Co₈BC₃ in C2/m, no. 12 (ferromagnetic configuration) was studied in SCAN+rVV10, where its density of electronic states g(E) within roughly 0.4 eV on either side of the Fermi level equals 0.720 states/eV per atom, its spin polarization P close to the Fermi level equals -45.73 % and its largest single-site spin moment (m_max) equals 0.715 μB.

Within r2SCAN+SOC, TaRuCu₃Pt in Cm, no. 8 (Cm ordered phase, 42% dissimilar pairs) is found to have a density of electronic states g(E) within roughly 0.4 eV on either side of the Fermi level of 0.670 states/eV per atom.